Q: What does r²SCAN+rVV10 give for MgHgSe2 in Cm?
A: The mean electron effective mass is 0.12 electron masses.

Task: estimate the r²SCAN+rVV10 result for Hf3TiS8 in R-3m.
Answer: mean electron effective mass 0.76 electron masses